DFT-PBEsol run on tetragonal Ba₂HfPbO₆ (space group P4/mmm, #123) finished: formation energy per atom = -2.6 eV atom⁻¹
PET-MAD-S 1.6 (machine-learned potential) run on GaAlN2 (space group P3m1) finished: formation energy per atom = -1.2 eV atom⁻¹
PBE+D4 run on hexagonal Ag₄In (space group P6̄m2, #187) (remark: doubtful: it includes the strain energy of another functional's geometry) finished: formation energy per atom = 0.0 eV atom⁻¹
DFT (r2SCAN) run on InGaPSb (space group Pmm2) (remark: doubtful: it includes the strain energy of another functional's geometry) finished: formation energy per atom = -0.3 eV atom⁻¹
MACE-MPA-0 (machine-learned potential) run on BaSr2Nb3O9 (space group P4/mmm) finished: formation energy per atom = -2.9 eV atom⁻¹
DFT-PBEsol run on Mg5S4Se (space group Cm) finished: formation energy per atom = -1.4 eV atom⁻¹
r²SCAN+rVV10 run on NaO (space group P42/mmc) (remark: doubtful: it includes the strain energy of another functional's geometry) finished: formation energy per atom = -0.8 eV atom⁻¹ [measured: Na2O2 (P-62m): formation enthalpy -504.6 kJ/mol (298 K)]
DFT-PBE run on orthorhombic Cd₂MgS₂Se (space group Imm2, #44) finished: formation energy per atom = -0.9 eV atom⁻¹
PBE+D3(BJ) run on Cs2Zn2Sb2SeS5 (space group Cm) (remark: doubtful: it includes the strain energy of another functional's geometry) finished: formation energy per atom = -0.8 eV atom⁻¹
DFT (LDA) run on trigonal TaWS₃Te (space group P3m1, #156) (remark: doubtful: it includes the strain energy of another functional's geometry) finished: formation energy per atom = -0.9 eV atom⁻¹
PET-OMat-S (machine-learned potential) run on cubic TiMoCu₄ (space group F4̄3m, #216) finished: formation energy per atom = 0.1 eV atom⁻¹
optB88-vdW run on tetragonal Ba₂ZrPbO₆ (space group I4/m, #87) finished: formation energy per atom = -2.8 eV atom⁻¹
DFT-PBEsol run on CrFe2Co2Ni7 (space group P-4m2) finished: formation energy per atom = 0.0 eV atom⁻¹
r²SCAN+D3(BJ) run on monoclinic ZnSnO₂ (space group P2₁/m, #11) finished: formation energy per atom = -1.4 eV atom⁻¹
PET-OMat-S (machine-learned potential) run on monoclinic In₂AlN₂P (space group Pm, #6) finished: formation energy per atom = -0.2 eV atom⁻¹
DFT-PBE run on monoclinic Sr₂HfTiO₆ (space group C2/m, #12) (remark: doubtful: it includes the strain energy of another functional's geometry) finished: formation energy per atom = -3.2 eV atom⁻¹
optB88-vdW run on Ti7C2N5 (space group C2/m), C2/m order with 43% unlike pairs (remark: doubtful: it includes the strain energy of another functional's geometry) finished: formation energy per atom = -1.7 eV atom⁻¹
LAK run on HfSe2 (space group Fm-3m) (remark: doubtful: it includes the strain energy of another functional's geometry) finished: formation energy per atom = -1.0 eV atom⁻¹
PET-OMAD-S (machine-learned potential) run on hexagonal Pt₆GeSi₂ (space group P6̄, #174) finished: formation energy per atom = -0.6 eV atom⁻¹
MACE-MPA-0 (machine-learned potential) run on orthorhombic TlNbO₄ (space group Cmmm, #65) finished: formation energy per atom = -1.9 eV atom⁻¹
SevenNet-0 (machine-learned potential) run on monoclinic ZrTi₅N₆ (space group C2/m, #12) finished: formation energy per atom = -1.8 eV atom⁻¹
PET-OMat-S (machine-learned potential) run on MgVHg6 (space group P-6m2) (remark: doubtful: it relaxed to a cell whose proportions differ from the given one's by over 8%) finished: formation energy per atom = 0.2 eV atom⁻¹
DFT-PBEsol run on hexagonal Nb₃Co₃Ge₂Si (space group P6̄, #174) finished: formation energy per atom = -0.5 eV atom⁻¹
PET-OMAD-S (machine-learned potential) run on orthorhombic Ta₂ReMoP₄ (space group Pmm2, #25) finished: formation energy per atom = -0.7 eV atom⁻¹